Calculated properties

DFT (r2SCAN) predicts that an O atom (of a hydroxyl; neighbours In at 2.15 Å (which has 6 O), In at 2.17 Å (5 O), In at 2.40 Å (6 O); H at 0.994 Å; 0.99 Å from the defect) at interstitial H (charge +1; as a hydroxyl; nearest metals In at 2.6 Å, Ga at 2.6 Å, In at 2.7 Å, In at 3.1 Å and In at 3.2 Å) in amorphous 2:1:3 indium-gallium-zinc oxide (remark: such values missed their lab check; a learned potential made the glass; includes a lasting rearrangement of the glass) has a ¹⁷O quadrupolar coupling constant C_Q of -4.71 MHz and a quadrupole asymmetry parameter η of 0.51.